Crystal, Theory, ΔE_v (film relative to the substrate) [eV], ΔE_c (film relative to the substrate) [eV]
AgAuF4(100) grown on Ta3N5(110), r2SCAN+rVV10 with HSE06 band edges, -0.634, -0.569
Ag2BaGeS4(001) grown on Ag3PS4(100), r2SCAN+rVV10 with HSE06 band edges, 0.496, -0.174
"KAs(010) grown on MgBr2(0001), fit 2", r2SCAN+rVV10 with HSE06 band edges, 5.42, 1.31
P-3m1 BaMg2P2(0001) on P63/mmc BaAgSb(0001), r2SCAN+rVV10 with HSE06 band edges, -1.74, -0.343
R-3m MgB9N(0001) on Fdd2 PdF4(100), r2SCAN+rVV10 with HSE06 band edges, 0.995, 0.393
BaWO4(101) grown on SiO2(110) (I-42d), r2SCAN+rVV10 with HSE06 band edges, 1.70, 0.0865
C2/m Y2Si2O7(110) on F-43m AlSb(110), r2SCAN+rVV10 with HSE06 band edges, -4.07, 0.993
NaF(100) grown on ferroelectric orthorhombic HfO2(100), r2SCAN+rVV10 with HSE06 band edges, -2.19, 0.603
SrMoO4(101) grown on rhombohedral Al2O3(01-12), r2SCAN+rVV10 with HSE06 band edges, -0.644, -3.66
AlGaN2(100) [wurtzite (11-20)] grown on Ba3GeO(010), r2SCAN+rVV10 with HSE06 band edges, -3.34, 0.466
"ThOS(001) grown on tetragonal BaTiO3(100), fit 2", r2SCAN+rVV10 with HSE06 band edges, 0.965, -0.471
KBr(100) grown on TiO2(100) (P4_2/mnm), r2SCAN+rVV10 with HSE06 band edges, 1.38, 3.53